At the PBEsol level, a (11-20)-oriented film of C2K2Pt (~10 Å thick, indexed on the ordered crystal's axes, outermost K replaced by Na) shows an electron affinity of 3.00 eV.

According to PBE, the (010) surface of Cs6InAs3 (P21/m) (12.9 Å film) has an electron affinity of 1.63 eV.